DFT results

MoSi2 in I4/mmm, free-standing 0.59 nm thick (101) film, 6 atomic layers, both faces Si-terminated and cut 0.99 Å above the next Mo layer, with 7.4 F atoms/nm² adsorbed in an ordered layer on the top face
functional: RPBE on rescaled r²SCAN geometries
remark: not checked against measurements
surface binding energy per adsorbed F atom with respect to ½ F<sub>2</sub> (negative if favourable, not ZPE-corrected): -3.75 eV

Rh in Fm-3m, self-supporting film (orientation (100), thickness 0.76 nm), 4 atomic layers thick, top surface covered by an ordered fluorine overlayer at 6.9 atoms nm⁻²
functional: r²SCAN
remark: not checked against measurements; magnetic here, unlike the bulk, perhaps spuriously
surface binding energy per adsorbed F atom with respect to ½ F<sub>2</sub> (negative if favourable, not ZPE-corrected): -3.02 eV

CoSi2 in Fm-3m, free-standing 1.13 nm thick (110) film, 6 atomic layers, with 5 F atoms/nm² adsorbed in an ordered layer on the top face
functional: PBEsol on rescaled r²SCAN geometries
remark: not checked against measurements
surface binding energy per adsorbed F atom with respect to ½ F<sub>2</sub> (negative if favourable, not ZPE-corrected): -3.71 eV

AlRu in Pm-3m, self-supporting film (orientation (100), thickness 0.75 nm), thickness 5 atomic layers, two Al-terminated surfaces, plus an ordered top-side F adlayer, areal density 5.6 at./nm²
functional: RPBE on rescaled r²SCAN geometries
remark: not checked against measurements
surface binding energy per adsorbed F atom with respect to ½ F<sub>2</sub> (negative if favourable, not ZPE-corrected): -4.37 eV

Mo in Im-3m, free-standing 0.73 nm thick (111) film, 8 atomic layers, with 5.8 F atoms/nm² adsorbed in an ordered layer on the top face
functional: PBEsol on rescaled r²SCAN geometries
remark: not checked against measurements
surface binding energy per adsorbed F atom with respect to ½ F<sub>2</sub> (negative if favourable, not ZPE-corrected): -4.29 eV

Al in Fm-3m, self-supporting film (orientation (111), thickness 1.15 nm), 5 atomic layers thick, top surface covered by an ordered fluorine overlayer at 7.3 atoms nm⁻²
functional: RPBE on rescaled r²SCAN geometries
remark: not checked against measurements
surface binding energy per adsorbed F atom with respect to ½ F<sub>2</sub> (negative if favourable, not ZPE-corrected): -3.82 eV

TiSi<sub>2</sub> in Fddd, self-supporting film (orientation (001), thickness 0.64 nm), slab of 3 atomic planes plus an ordered array of 5.1 fluorine adatoms per nm² on the upper face, indexed with a shortest and c longest
functional: r²SCAN
remark: not checked against measurements; magnetic here, unlike the bulk, perhaps spuriously
surface binding energy per adsorbed F atom with respect to ½ F<sub>2</sub> (negative if favourable, not ZPE-corrected): -4.60 eV

NiSi in Pnma, self-supporting film (orientation (010), thickness 0.67 nm), 4 atomic layers thick, top surface covered by an ordered fluorine overlayer at 3.5 atoms nm⁻²
functional: r²SCAN
remark: not checked against measurements
surface binding energy per adsorbed F atom with respect to ½ F<sub>2</sub> (negative if favourable, not ZPE-corrected): -4.46 eV

MoP in P-6m2, self-supporting film (orientation (10-10), thickness 1.12 nm), asymmetric slab of 8 atomic layers, ordered F adlayer (9.7 atoms/nm²) on the P-terminated top surface
functional: r²SCAN
remark: not checked against measurements
surface binding energy per adsorbed F atom with respect to ½ F<sub>2</sub> (negative if favourable, not ZPE-corrected): -3.32 eV

Cu in Fm-3m, free-standing 0.72 nm thick (100) film, 4 atomic layers, with 7.8 F atoms/nm² adsorbed in an ordered layer on the top face
functional: RPBE on rescaled r²SCAN geometries
remark: not checked against measurements
surface binding energy per adsorbed F atom with respect to ½ F<sub>2</sub> (negative if favourable, not ZPE-corrected): -2.76 eV

AlCo in Pm-3m, self-supporting film (orientation (110), thickness 0.8 nm), 4 atomic layers thick, top surface covered by an ordered fluorine overlayer at 8.9 atoms nm⁻²
functional: RPBE on rescaled PBEsol geometries
remark: not checked against measurements
surface binding energy per adsorbed F atom with respect to ½ F<sub>2</sub> (negative if favourable, not ZPE-corrected): -3.40 eV